First-principles data

PBE predicts that Ti4CN3 (Cmmm) (+1.6% biaxial strain in the (010) plane) has a mean density of states in a window of roughly ±0.2 eV centred on EF of 0.370 states/eV per atom.